When the (110) surface of Ga2SiTe (space group I-42d) is calculated with DD-RSH-CAM, as a correction to r2SCAN+rVV10, the electron affinity by DD-RSH-CAM is 3.65 eV and the ionisation energy by DD-RSH-CAM at the most stable face is 5.04 eV.
We ran DD-RSH-CAM, as a correction to r2SCAN on the (110) surface of MgGeP2 (space group I-42d) and found that its electron affinity by DD-RSH-CAM is 3.59 eV and its ionisation energy by DD-RSH-CAM at the most stable face is 5.82 eV.